First-principles data

Task: estimate the r²SCAN result for hexagonal Fe-Co compound FeCo₇ [P-6m2, hexagonal].
Answer: formation energy 0.0 eV per atom

Q: What does r²SCAN give for Pd3Sn2P [Cmc21]?
A: The formation energy is -0.5 eV per atom.

Task: estimate the r²SCAN result for Ag16Cu8RuO4(PO4)7 [P1].
Answer: formation energy -1.1 eV per atom

Q: What does r²SCAN give for orthorhombic Ti₅Sb₃ (titanium antimonide) [Pnma, orthorhombic]?
A: The formation energy is -0.6 eV per atom.